Computed values

compound	space group	system	functional	remark	result
SrAlGaB2O7	R3	-	HSE06	without LO-TO splitting	highest Γ-point phonon frequency 1300 1/cm
IrNi5	Cmmm	-	r²SCAN	-	atomic volume 11.3 A^3/atom
AlGaSb2O8	P2	(001) plane strained biaxially by -1%	PBEsol	-	lowest ω_opt(Γ) (< 0 if imaginary) 168.5 1/cm; orientationally averaged electronic relative permittivity ε_r,∞ 4.423; long-wavelength refractive index n_∞ averaged over polarisation directions 2.103
ZnSiN2 (zinc silicon nitride)	R3m	-	PET-MAD-S 1.6 (machine-learned potential)	doubtful	Tr(κ_L)/3 at 300 K 62.38 W/(m·K); κ_ph(300 K) perpendicular to the c axis 67.94 W/(m·K); lattice contribution to the c-axis thermal conductivity at 300 K 51.27 W/(m·K); mean κ_lat of the monoisotopic crystal at T = 300 K 71.53 W/(m·K)